Computed values

formula  symmetry  functional  remark  enthalpy of mixing ΔH_mix from the P4/mmm end members CdSn3Te4 and ZnSn3Te4 [meV atom⁻¹]
ZnCdSn6Te8  I4/mmm  HSE06  doubtful: it includes the strain energy of another functional's geometry  -0.489